Simulation summary

Q: What does SevenNet-0 (machine-learned potential) give for Mg$_{3}$CdH$_{5}$F$_{3}$ (Amm2, No. 38)?
A: The Γ-point frequency of the computational cell's topmost phonon branch is 1456 cm^-1 and the ΔE$_{mix}$ vs. Cmmm Mg$_{3}$CdF$_{8}$ and Cmmm Mg$_{3}$CdH$_{8}$ is 41.11 meV per atom.

Task: estimate the PET-MAD-S 1.6 (machine-learned potential) result for SnAu$_{2}$Ag$_{4}$In$_{5}$ (Cm, No. 8) (remark: doubtful: it relaxed to a cell whose proportions differ from the given one's by over 8%).
Answer: Γ-point frequency of the computational cell's topmost phonon branch 167.8 cm^-1

Task: estimate the PET-OMAD-S (machine-learned potential) result for Al$_{2}$SbP (P-4m2, No. 115).
Answer: Γ-point frequency of the computational cell's topmost phonon branch 385.2 cm^-1 and ΔE$_{mix}$ vs. F-43m AlSb and F-43m AlP 58.87 meV per atom

Q: What does PET-OMat-S (machine-learned potential) give for Cd$_{4}$Se$_{3}$Te (Pmm2, No. 25)?
A: The Γ-point frequency of the computational cell's topmost phonon branch is 173.5 cm^-1.

Task: estimate the DFT-PBEsol result for luzonite AlGa3As4 (P-43m).
Answer: Γ-point frequency of the computational cell's topmost phonon branch 355.2 cm^-1 and ΔE$_{mix}$ vs. F-43m GaAs and F-43m AlAs 3.286 meV per atom

Q: What does MACE-MPA-0 (machine-learned potential) give for BaPbCaWO6 (I-4)?
A: The Γ-point frequency of the computational cell's topmost phonon branch is 768.2 cm^-1.

Q: What does SevenNet-0 (machine-learned potential) give for PbSnSTe (Cm)?
A: The Γ-point frequency of the computational cell's topmost phonon branch is 154.3 cm^-1.

Task: estimate the DFT-PBEsol result for AlIn2B3N6 (P31m).
Answer: Γ-point frequency of the computational cell's topmost phonon branch 1093 cm^-1 and harmonic average of the effective mass of holes over crystal directions 0.663 m_0

Task: estimate the SevenNet-0 (machine-learned potential) result for Ga5Al3N3Sb4As (P3m1).
Answer: Γ-point frequency of the computational cell's topmost phonon branch 608.7 cm^-1

Q: What does PET-OMAD-S (machine-learned potential) give for LaYSe$_{2}$ (P4/mmm, No. 123)?
A: The Γ-point frequency of the computational cell's topmost phonon branch is 204.9 cm^-1 and the ΔE$_{mix}$ vs. Fm-3m LaSe and Fm-3m YSe is 31.27 meV per atom.

Task: estimate the PET-OMat-S (machine-learned potential) result for a sheet of Pb4I7Br.
Answer: Γ-point frequency of the computational cell's topmost phonon branch 117.6 cm^-1

Q: What does MACE-MPA-0 (machine-learned potential) give for Y$_{3}$ScSi$_{6}$N$_{8}$O$_{6}$ (Cm, No. 8)?
A: The Γ-point frequency of the computational cell's topmost phonon branch is 1068 cm^-1.